According to r2SCAN+rVV10, the reaction WOCl4 → WOCl3* + Cl* at a full inhibitor layer of aniline (bound by aniline → C6H6N* + ½ H2; 2.7 per nm²), less one molecule per cell, on clean (110) surface of tungsten (cell footprint 1.48 nm²) (remark: not checked against measurements; an unconfirmed saddle) has a transition-state level, with the zero of energy at the separated reactants of -5.01 eV and an activation barrier relative to the adsorbed state of 0.05 eV.
According to rev-vdW-DF2//r2SCAN+rVV10, the reaction [C3H3N2]* + Ru(EtCp)2 → EtCp* + [C3H3N2]Ru(EtCp)* (Ru(EtCp)2 = bis(ethylcyclopentadienyl)ruthenium) at a full inhibitor layer of imidazole (bound by imidazole → C3H3N2* + ½ H2; 3.9 per nm²), less one molecule per cell, on bare TiN(100) slab (cell footprint 1.78 nm²) (remark: not checked against measurements; a lower path may exist; from a constrained structure, not a true saddle; the constraint may raise the top) has a transition-state level, with the zero of energy at the separated reactants of 0.46 eV and an activation barrier relative to the adsorbed state of 1.65 eV.
At the optB88-vdW//r2SCAN+rVV10 level, the reaction Ru(EtCp)2 → C14H17Ru* + H* (by C-H scission, on the surface's metal atoms; Ru(EtCp)2 = bis(ethylcyclopentadienyl)ruthenium) at a full inhibitor layer of butanethiol (bound by BuSH → C4H9S* + ½ H2; 5.7 per nm²), less one molecule per cell, on Ru(0001) + (2×2)-O_hcp at θ = 1/4 (cell footprint 1.76 nm²) (remark: not checked against measurements; an unconfirmed saddle; the reference layer relaxed to a lower form) shows a transition-state level, with the zero of energy at the separated reactants of 1.16 eV, an activation barrier relative to the adsorbed state of 1.97 eV and a ΔE$_{TS}$ = E$_{TS}$(with inhibitor) − E$_{TS}$(without inhibitor), best site on each surface of 2.10 eV.
According to ωB97M-V//r2SCAN+rVV10, the reaction Zr(NMe2)4 → Zr(NMe2)3* + NMe2* (Zr(NMe2)4 = tetrakis(dimethylamido)zirconium) at a full inhibitor layer of butanethiol (bound by BuSH + OH* → C4H9S* + H2O; 3.0 per nm²), less one molecule per cell, on hydroxylated monoclinic ZrO2(-111), with 4.5 bridging OH per nm² (1.33 nm² cell) (remark: not checked against measurements; a lower path may exist; the top may be a constrained point on the way into the layer; the top of the way in, as none of the reaction's own was located) has a transition-state level, with the zero of energy at the separated reactants of -1.06 eV and a ΔE$_{TS}$ = E$_{TS}$(with inhibitor) − E$_{TS}$(without inhibitor), best site on each surface of 0.84 eV.
According to rev-vdW-DF2//r2SCAN+rVV10, the reaction [C12H28NSi]* + HfCp(NMe2)3 → NMe2* + [C12H28NSi]Hf(C5H5)(NMe2)2* (HfCp(NMe2)3 = (cyclopentadienyl)tris(dimethylamido)hafnium) at a full inhibitor layer of (dimethylamino)dimethyl(octyl)silane (bound by SiMe2(nOct)(NMe2) → SiC12H28N* + ½ H2; 1.3 per nm²) on clean (111) surface of copper (cell footprint 1.48 nm²) (remark: not checked against measurements) has a transition-state level, with the zero of energy at the separated reactants of 1.96 eV, an activation barrier relative to the adsorbed state of 2.64 eV and a reaction energy from the separated reactants to the adsorbed products of 0.79 eV.
At the HSE06-D3(BJ)//r2SCAN+rVV10 level, the reaction O-H* + InMe3 → O-InMe2* + CH4 (InMe3 = trimethylindium) at a full inhibitor layer of (dimethylamino)trimethylsilane (bound by SiMe3(NMe2) + H* → SiC3H9* + C2H7N; 2.5 per nm²), less one molecule per cell, on non-crystalline HfO$_{2}$ with 6.7 surface OH groups per square nanometer (cell footprint 1.19 nm²) (remark: not checked against measurements; one patch of a glass that a learned potential made) shows a transition-state level, with the zero of energy at the separated reactants of -0.40 eV, an activation barrier relative to the adsorbed state of 0.97 eV, a ΔE$_{TS}$ = E$_{TS}$(with inhibitor) − E$_{TS}$(without inhibitor), best site on each surface of 0.44 eV, a reaction energy from the separated reactants to the adsorbed products of -1.10 eV and an overall energy change of reaction from isolated reactants to isolated products of -2.06 eV.
At the rev-vdW-DF2//r2SCAN+rVV10 level, the reaction O-H* + HfCl4 → O-HfCl3* + HCl at a full inhibitor layer of 3-hexyne (bound by hexyne + H* → C6H11*; 2.8 per nm²) on Cu$_{2}$O(100) with a bridging OH density of 5.6 nm⁻², as a model of the native oxide on Cu (cell footprint 1.43 nm²) (remark: not checked against measurements; a higher saddle may lie on the way; an unconfirmed saddle) shows a transition-state level, with the zero of energy at the separated reactants of -0.07 eV, an activation barrier relative to the adsorbed state of 0.76 eV and a ΔE$_{TS}$ = E$_{TS}$(with inhibitor) − E$_{TS}$(without inhibitor), best site on each surface of 0.45 eV.
At the ωB97M-V//r2SCAN+rVV10 level, the reaction [C4H9S]* + Ru(tmm)(CO)3 → [C4H9S]Ru(tmm)(CO)2* + CO (Ru(tmm)(CO)3 = tricarbonyl(trimethylenemethane)ruthenium) at a full inhibitor layer of butanethiol (bound by BuSH → C4H9S* + H*; 0.7 per nm²) on dried amorphous SiO$_{2}$ surface exposing strained Si sites (free OH density 1.4 nm⁻²) (cell footprint 1.45 nm²) (remark: not checked against measurements; an unconfirmed saddle; one patch of a glass that a learned potential made; the slab has a lower form) shows a transition-state level, with the zero of energy at the separated reactants of 1.00 eV.
According to optB88-vdW//r2SCAN+rVV10, the reaction Ru(EtCp)2 → C14H17Ru* + H* (by C-H scission, on the surface's metal atoms; Ru(EtCp)2 = bis(ethylcyclopentadienyl)ruthenium) at a full inhibitor layer of (dimethylamino)trimethylsilane (bound by SiMe3(NMe2) → SiC3H9* + C2H6N*; 1.1 per nm²) on Mo(110)-(2×1)-O (0.5 ML, threefold hollow sites) (cell footprint 1.82 nm²) (remark: not checked against measurements; an unconfirmed saddle; the inhibitors move aside, over an unknown barrier) has a transition-state level, with the zero of energy at the separated reactants of 0.38 eV, an activation barrier relative to the adsorbed state of 1.47 eV and a ΔE$_{TS}$ = E$_{TS}$(with inhibitor) − E$_{TS}$(without inhibitor), best site on each surface of 0.76 eV.
At the optB88-vdW//r2SCAN+rVV10 level, the reaction Ge-H* + MoF6 → Ge-F* + MoHF5 on H-terminated Si$_{0.5}$Ge$_{0.5}$(100)-(2×1) (one H per dimer atom) (cell footprint 1.22 nm²) (remark: r2SCAN+rVV10 missed its lab check on barriers; a higher saddle may lie on the way; one random arrangement of the alloy; the path was followed in a higher electronic state) shows a transition-state level, with the zero of energy at the separated reactants of 0.26 eV.
At the r2SCAN+rVV10 level, the reaction O-[C5H13O2Si]* + MoCl5 → O-MoCl4* + [C5H13O2Si]Cl at a full inhibitor layer of trimethoxy(propyl)silane (bound by Si(nPr)(OMe)3 + H* → SiC5H13O2* + CH4O; 2.0 per nm²), less one molecule per cell, on model native oxide of W: a-WO$_{3}$, 4.1 OH nm⁻² (cell footprint 1.46 nm²) (remark: not checked against measurements; an unconfirmed saddle; one patch of a glass that a learned potential made) shows a transition-state level, with the zero of energy at the separated reactants of 0.49 eV and an activation barrier relative to the adsorbed state of 1.43 eV.
At the r2SCAN+rVV10 level, the reaction MoO(OH)(acac)2* + H2 → MoHO(OH)(acac)* + Hacac on AlN(0001), with NH2 on three in four of the top Al atoms and NH3 on the rest, carrying the product of N-H* + MoO2(acac)2 → N-MoO(OH)(acac)2* (1.00 nm² cell) (remark: not checked against measurements; an unconfirmed saddle; the polar slab has an unscreened field; the precursor's own reaction is doubtful; the saddle covers only part of the step) shows a transition-state level, with the zero of energy at the separated reactants of 0.86 eV.